First-principles data

Crystal; Space group; System; Theory; Remark; Result
ordered Ga₀.₅Al₀.₅N; P3m1, #156; -1% isotropic strain within the (0001) plane; GGA-PBEsol; -; "hole effective mass (harmonic mean over directions) 0.664 m_e; elastic strain energy 3.199 meV/atom; average in-plane stress (tensile positive) -4.615 GPa"
ordered Hf₀.₂₅Ti₀.₇₅O₂; C222, #21; -; GGA-PBE; doubtful; hole effective mass (harmonic mean over directions) 2.421 m_e
CdZrO₃; R3c, #161; -; GGA-PBEsol; -; hole effective mass (harmonic mean over directions) 2.267 m_e
HfSnTe₄; I4̄, #82; -; optB88-vdW; doubtful: the gap is so narrow that the bands may be inverted; hole effective mass (harmonic mean over directions) 0.489 m_e
MgZn2SeTe2; P3m1; -; revPBE+D3; -; "hole effective mass (harmonic mean over directions) 0.282 m_e; Voigt–Reuss–Hill shear modulus 14.88 GPa; aggregate Young's modulus Y (VRH) 40.30 GPa; stiffness matrix element C11 70.84 GPa; stiffness matrix element C12 34.57 GPa"
AlTaO4; Pbcn; -1% uniaxial strain along [010]; GGA-PBE; -; hole effective mass (harmonic mean over directions) 1.480 m_e
ordered Hf₀.₂₅Zr₀.₅Ti₀.₂₅O₂; C222, #21; -3% biaxial strain in (001), no Poisson relaxation; mBJ; doubtful; hole effective mass (harmonic mean over directions) 2.886 m_e
tetragonal SrTiO₃; -; -3.6% isotropic strain within the (001) plane; mBJ; doubtful; hole effective mass (harmonic mean over directions) 5.715 m_e
ordered Cd₀.₅Zn₀.₅Ga₂O₄; C2/m, #12; +1% isotropic strain within the (001) plane; GGA-PBE; doubtful; hole effective mass (harmonic mean over directions) 1.680 m_e
Cd₂Sb₂O₇; C2/m, #12; -; GGA-PBE; -; "hole effective mass (harmonic mean over directions) 2.143 m_e; Voigt–Reuss–Hill shear modulus 22.63 GPa; aggregate Young's modulus Y (VRH) 61.80 GPa; isotropic Poisson ratio (VRH) 0.365; longitudinal sound speed in the polycrystalline material 4.456 km s⁻¹"
ordered Ga₀.₅Al₀.₅Sb₀.₂₅As₀.₇₅; Fmm2, #42; shear strain of +5.4% between the [001] and [010] directions; GGA-PBEsol; -; "hole effective mass (harmonic mean over directions) 0.121 m_e; elastic strain energy 10.51 meV/atom; shear stress τ 2.557 GPa"
Bi₅SbSeTe₈; -; 2D form, -2% equibiaxial in-plane strain; revPBE+D3(BJ); -; hole effective mass (harmonic mean over directions) 0.632 m_e